DFT results

HfAl₅ (Cmmm, No. 65), under uniaxial strain of +2% in the [001] direction, other dimensions fixed by PET-OMat-S (machine-learned potential) -> frequency of the lowest Γ-point optical mode (negative values denote imaginary frequencies) 149.9 cm^-1
YScIn₂N₄ (P4mm, No. 99) by DFT-PBEsol -> atomic volume 12.7 Å³ per atom